DFT results

Task: estimate the DD-PBE0 result for As substituting for Si at the Σ7 (321)[-111] symmetric tilt grain boundary in diamond-cubic Si (defect charge +1, 1 atom per 1.66 nm² of GB plane) (remark: not checked against measurements; no finite-size charge correction).
Answer: E_seg at the most favorable segregation site, relative to a substitutional site in bulk Si (negative if bound) -0.29 eV